yttrium aluminum garnet (Y3Al5O12), iron at the aluminum position (Fe_{Al}), Wyckoff position 24d, coordinated by 4 O at an average distance of 1.77 Å
functional: DD-RSH-CAM
distance from the Fe atom to its nearest neighbour, O (charge -1): 1.96 Å
displacement of the Fe atom from the lattice site (charge -1): 0.00 Å